With rev-vdW-DF2, we obtain for the reaction Al(CH3CH(CH2)CH3)3* → Al(CH3CH(CH2)CH3)2* + CH3CH(CH2)CH3* on Al/Ni-terminated NiAl(110) precovered with 1.2 iPr-dad per nm² (1.64 nm² cell, iPr-dad: 1,4-diisopropyl-1,4-diazabutadiene) a TS Al···C distance (bond cleavage) of 2.89 Å, an imaginary frequency of the transition state (magnitude, rigid slab) of 66 cm-1, a net charge on the adsorbate at the saddle point (Bader partitioning) of 0.03 e and a zero-point energy contribution to the forward activation barrier of 0.00 eV.
Calculations on the reaction AlH(CH3)2* → AlH(CH3)* + CH3* on Al-terminated Al3Ta(110) precovered with 17.9 Ta per nm² (1.4 nm² cell) with rev-vdW-DF2 (remark: the barrier may be too high, as the path starts above the reactants' lowest state; further bonds break past the saddle) yield a TS Al···C distance (bond cleavage) of 2.40 Å, an imaginary frequency of the transition state (magnitude, rigid slab) of 131 cm-1, a net charge on the adsorbate at the saddle point (Bader partitioning) of -0.61 e and a zero-point energy contribution to the forward activation barrier of -0.01 eV.
With rev-vdW-DF2, we obtain for the reaction Al(CH3)2* → Al(CH3)* + CH3* on Co(0001) a TS Al···C distance (bond cleavage) of 2.22 Å, an imaginary frequency of the transition state (magnitude, rigid slab) of 67 cm-1, a net charge on the adsorbate at the saddle point (Bader partitioning) of 0.71 e and a zero-point energy contribution to the forward activation barrier of 0.00 eV.
With rev-vdW-DF2, we obtain for the reaction Al(CH3CH(CH2)CH3)I2* → AlI2* + CH3CH(CH2)CH3* on Al/Cu-terminated η2-CuAl(001) (axes b < c < a) a TS Al···C distance (bond cleavage) of 2.75 Å, an imaginary frequency of the transition state (magnitude, rigid slab) of 41 cm-1, a net charge on the adsorbate at the saddle point (Bader partitioning) of -0.56 e and a zero-point energy contribution to the forward activation barrier of -0.03 eV.